cubic CdF₂ by DFT-LDA → mh* (harmonic average over directions) 2.804 m₀
antifluorite Rb₂S in Fm3̄m, [001] axis strained by +2.25%, remaining dimensions unchanged by PW91 (remark: doubtful) → mh* (harmonic average over directions) 2.781 m₀
CaO, under 12 GPa by r2SCAN meta-GGA (remark: doubtful: the cell isn't fully relaxed) → mh* (harmonic average over directions) 0.836 m₀
ordered KO₃Br₀.₅Cl₀.₅ in R3m by DFT-LDA → mh* (harmonic average over directions) 1.530 m₀